First-principles data

compound, space group, case, functional, remark, result
Mo(110)/amorphous Al₂O₃/Mo(110) with an excess of 6.2 O atoms nm⁻², -, O atom (bonded to 2 Al at 1.70 to 1.85 Å and 1 Mg at 1.98 Å; bonded to the added Mg; 3.3 Å into the amorphous Al2O3 from the electrode's outer plane) at Mg on Al's site (2.5 Å into the amorphous Al2O3 from the electrode's outer plane) in a stack, r2SCAN, "one small model of the interface; the stack has a lower, rebuilt form", Bader charge on O in the ground state -1.70 e; number of electrons gained by the core-ionized atom in bands within ~1 eV of EF 0.00
monoclinic ZrO₂, P2₁/c, "V_O-Si_Zr complex, charge +2, on the O site with 4 Zr at 2.15 to 2.27 Å and the O site with 3 Zr at 2.05 to 2.16 Å, atom: O with 1 Si at 1.70 Å and 2 Zr at 2.17 to 2.69 Å, part of the defect", r2SCAN, -, ground-state Bader charge of O -1.53 e
an extra O atom in amorphous Ta4N, -, "in one cell, at the most stable site, with nearby atoms Ta 2.02, Ta 2.05, Ta 2.09, Ta 2.14 Å away", r2SCAN, "a most stable site has a host atom moved to another place, and a lower one may have been missed; a learned potential made the glass", Bader charge on O -1.32 e; est. partial vol. of O 10.4 Å³; maximum host-atom displacement d_max (found for nitrogen) 1.93 Å
monoclinic ordered Hf₀.₅Zr₀.₅O₂, Pc, "point defect Au_Hf, polar orthorhombic, layer-by-layer Hf/Zr ordering on (001), defect charge -3", r2SCAN, -, Bader partial charge q on one oxygen atom lying 3.1 Å from the defect center -1.32 e; Bader partial charge q on one zirconium atom lying 3.3 Å from the defect center 2.60 e; Bader partial charge q on one zirconium atom lying 3.4 Å from the defect center 2.64 e; Bader partial charge q on one hafnium atom lying 3.4 Å from the defect center 2.63 e; Bader partial charge q on one hafnium atom lying 3.5 Å from the defect center 2.61 e; Bader partial charge q on one zirconium atom lying 3.6 Å from the defect center 2.66 e
anatase TiO₂, I4₁/amd, "Hᵢ-Mg_Ti complex, charge -1, atom: O with 2 Ti at 1.86 Å and 1 Mg at 2.10 Å, 2.1 Å from the defect", r2SCAN, -, ground-state Bader charge of O -1.18 e; change in O Bader charge relative to the perfect crystal -0.02 e
CoAl, Pm-3m, "O trapped at a vacancy of Co, O next to 1 Co and 4 Al", r2SCAN, "run without spin, though r2SCAN would give the crystal moments", Bader charge on O -1.68 e; QTAIM atomic basin volume of O 10.8 Å³
bare amorphous InGaZnO₄ substrate, -, "O atom (in C6H15O3Si; bonded to C and Si; one of 2 alike) of reacted Si(OEt)4 (split into C6H15O3Si (on O and Zn) and C2H5O (on Zn)), adsorbed at an areal density of 0.86/nm²", r2SCAN on r2SCAN+rVV10 geometries, "one small patch, and a learned potential made the glass; other products may be lower", "Bader charge on O in the ground state -1.40 e; Bader charge on core-ionised O, counting the hole's positive charge -0.78 e; screening electrons gained by the adsorbate with the core hole (Bader count, which overstates charge transfer) 0.13; initial-state ΔBE(O 1s) range across like atoms (max − min) 0.22 eV"
(0001)-oriented α-Al₂O₃ with its surface hydroxylated to 15.3 bridging OH per nm², -, "surface O atom (bonded to 2 Al, and to Si of the adsorbate; 0.1 Å above the adsorbate-free surface's top heavy atom) beside the adsorbed product of the step O-H* + SiH2I2 → O-SiH2I* + HI, adsorbed at an areal density of 0.73/nm²", r2SCAN on r2SCAN+rVV10 geometries, the product may have lower forms, "Bader charge on O in the ground state -1.64 e; Bader charge on core-ionised O, counting the hole's positive charge -0.94 e"